Calculated properties

[r2SCAN molecular dynamics] adsorbate-free TiC(100), recoil ejection of Ti from the surface, Ti sitting 0.10 Å below the top atom, 5-fold coordinated to substrate C, kicked straight out along the normal, lateral cell area 0.75 nm², 0 K (remark: not checked against measurements; the free atom's calculated spin isn't the real one's): residual outward Ek of escaped Ti (est., E_recoil = 16.11 eV) = 0.10 eV, residual outward Ek of escaped Ti (est., E_recoil = 17 eV) = 0.85 eV, residual outward Ek of escaped Ti (est., E_recoil = 19.14 eV) = 3.23 eV